Crystal & Symmetry & Method & Remark & Result \\
\hline
Cs₃In₂Cl₆ & No. 139 & r2SCAN+rVV10 & - & E_form -1.82 eV atom⁻¹ \\
CuCd3Cl8 & C2/m & r2SCAN+U+rVV10 & - & electric field gradient V_zz at Cu 20.4 ×10²¹ V/m²; copper electric field gradient (EFG) asymmetry parameter 0.06; size of the Cu NMR quadrupolar coupling C_Q 108 MHz; maximum copper nuclear quadrupole resonance (NQR) frequency 54.3 MHz \\
Hf₂Ti₃Cu₂ & No. 160 & r²SCAN & - & Drude plasma frequency 2.00 eV; √⟨v_F²⟩ 2.03 ×10⁵ m/s; ρλ 27.0 ×10⁻¹⁶ Ω m²; minimum plasma frequency 1.99 eV; maximum plasma frequency 2.01 eV; resistivity scaling figure of merit ρλ for the best axis 26.4 ×10⁻¹⁶ Ω m² \\
FeAl(BO₃)₂ & No. 148 & r2SCAN+U & - & elastic constant C11 466 GPa; elastic constant C12 149 GPa; elastic constant C13 108 GPa; elastic constant C33 295 GPa; elastic constant C44 101 GPa; elastic constant C14 24.5 GPa \\
Ba2Pt6SiAs & R-3m & r²SCAN & - & Pt–Si nearest-neighbor distance 2.43 Å; Pt–As nearest-neighbor distance 2.46 Å; Ba–Pt nearest-neighbor distance 3.27 Å \\
La₃ZnN & No. 221 & r2SCAN+rVV10 & - & ε_2 at 0.5 eV excluding the intraband (Drude) term 45; ε_2 at 0.75 eV excluding the intraband (Drude) term 14; ε_2 at 1 eV excluding the intraband (Drude) term 12; ε_2 at 1.25 eV excluding the intraband (Drude) term 14; ε_2 at 1.5 eV excluding the intraband (Drude) term 23; ε_2 at 2 eV excluding the intraband (Drude) term 17 \\
BiNiO(AsO4) & P-1 & r2SCAN+U & - & largest spin magnetic moment in an atom-centered sphere 1.71 Bohr magnetons \\
RbPbMn₂Br₈ & No. 147 & r²SCAN & - & average spin moment per Mn atom including induced moments 4.49 Bohr magnetons \\
KTl₂AcBr₆ & No. 14 & r2SCAN+rVV10 & - & per-atom electron population of the occupied K(3p) states 6.0; occupied K 3p band centre relative to the VBM -12.11 eV; per-atom electron population of the occupied Tl(6s) states 1.9; occupied Tl 6s band centre relative to the VBM -3.29 eV; per-atom electron population of the occupied Tl(6p) states 0.8; per-atom electron population of the occupied Ac(6d) states 1.6 \\
double perovskite Gd₂MgIrO₆ & - & r²SCAN & - & elastic constant C11 249 GPa; elastic constant C12 167 GPa; elastic constant C13 111 GPa; elastic constant C22 281 GPa; elastic constant C23 127 GPa; elastic constant C33 285 GPa \\
TiFe4Ga & F-43m & r²SCAN & - & ε_2 at 0.5 eV excluding the intraband (Drude) term 79; ε_2 at 0.75 eV excluding the intraband (Drude) term 59; ε_2 at 1 eV excluding the intraband (Drude) term 53; ε_2 at 1.25 eV excluding the intraband (Drude) term 37; ε_2 at 1.5 eV excluding the intraband (Drude) term 34; ε_2 at 2 eV excluding the intraband (Drude) term 29 \\
Rb₆ZnBr₈ & No. 148 & r2SCAN+rVV10 & - & valence-band hole effective mass within the ab plane 12 m₀ \\
CaHf₇O₁₅ & No. 2 & r²SCAN & - & effective mass of holes in a direction inclined at 13° to [11̄1] 1.4 m₀; m_h* (27° from a) 4.8 m₀; m_h* (26° from b*) 7.7 m₀ \\
TlIn₂TiBr₆ & No. 2 & r2SCAN+U+rVV10 & - & E_form -1.03 eV atom⁻¹ \\
SrLa4Al4TiO15 & Pmma & r²SCAN & - & average volume per atom 11.1 Å3/atom \\
LaPdZnAl2 & Imm2 & r²SCAN & - & elastic constant C11 142 GPa; elastic constant C12 36.7 GPa; elastic constant C13 75.7 GPa; elastic constant C22 145 GPa; elastic constant C23 76.2 GPa; elastic constant C33 121 GPa \\
RbPaCl₆ & No. 166 & r2SCAN+rVV10 & - & electric field gradient V_zz at Cl 3.92 ×10²¹ V/m²; chlorine electric field gradient (EFG) asymmetry parameter 0.57; size of the Cl NMR quadrupolar coupling C_Q 7.75 MHz; maximum chlorine nuclear quadrupole resonance (NQR) frequency 4.08 MHz \\
CaVSi₂O₇ & No. 5 & r2SCAN+U & - & average electron effective mass 8.20 m₀ \\
Cs4SrH6 & R-3c & HSE06 & - & theoretical band-gap energy 3.99 eV \\
Pd25Ge9 & P-3 & r²SCAN & - & density of states at the Fermi level 0.38 per eV per atom \\
Ba₂RhPtGa & No. 129 & r²SCAN & - & abs. cross section per particle volume (small sphere in water, 400–700 nm) 18 μm²/μm³; abs. cross section per particle volume (small sphere in water, 700–1350 nm) 8.6 μm²/μm³ \\
Ba₄CaMn₂O₉ & No. 150 & r2SCAN+U & - & theoretical minimum direct band gap 2.99 eV \\
NaPd6InO8 & Pm-3 & r²SCAN & - & Drude plasma frequency 1.10 eV; √⟨v_F²⟩ 1.81 ×10⁵ m/s; ρλ 80.0 ×10⁻¹⁶ Ω m² \\
ScPd₂Au₂ & No. 12 & r²SCAN & - & per-atom electron population of the occupied Sc(3d) states 1.7; band center ε_3d − E_F of occupied Sc states -2.76 eV; per-atom electron population of the occupied Pd(4d) states 9.4; band center ε_4d − E_F of occupied Pd states -2.61 eV; per-atom electron population of the occupied Au(5d) states 9.7; band center ε_5d − E_F of occupied Au states -4.62 eV \\
CrVO₄ & No. 12 & r2SCAN+U & - & size of the V NMR quadrupolar coupling C_Q 4.29 MHz; maximum vanadium nuclear quadrupole resonance (NQR) frequency 0.919 MHz \\
SmCo2Al8 & Pbam & r²SCAN & - & average volume per atom 15.9 Å3/atom \\
Ca₂BeMnO₅ & No. 36 & HSE06 & - & max. abs. magnetic moment per Mn atom (within atomic spheres) 2.62 Bohr magnetons \\
NaPbTi2O6 & C2/c & r²SCAN & - & electric field gradient V_zz at Na -1.10 ×10²¹ V/m²; sodium electric field gradient (EFG) asymmetry parameter 0.69; size of the Na NMR quadrupolar coupling C_Q 2.77 MHz; maximum sodium nuclear quadrupole resonance (NQR) frequency 1.49 MHz; electric field gradient V_zz at Pb 8.92 ×10²¹ V/m²; lead electric field gradient (EFG) asymmetry parameter 0.94 \\
PtCu₂Au₅ & No. 55 & r²SCAN & - & density of states at the Fermi level 0.29 per eV per atom \\
maleevite (BaSi₂B₂O₈) & - & r²SCAN & - & B/G 1.28; speed of longitudinal sound waves 6.43 km s⁻¹; transverse sound velocity 3.98 km s⁻¹; average sound velocity 4.39 km s⁻¹; Debye temp. 576 K; minimal lattice thermal conductivity (k_min) 1.6 W/(m K) \\
LaY₂InN & No. 123 & r²SCAN & - & density of states at the Fermi level 0.41 per eV per atom \\
ZrTiSbAs & No. 186 & r²SCAN & metallic, and in good metals electrons carry most of the heat & B/G 1.71; speed of longitudinal sound waves 5.46 km s⁻¹; transverse sound velocity 3.13 km s⁻¹; average sound velocity 3.48 km s⁻¹; Debye temp. 377 K; minimal lattice thermal conductivity (k_min) 0.86 W/(m K) \\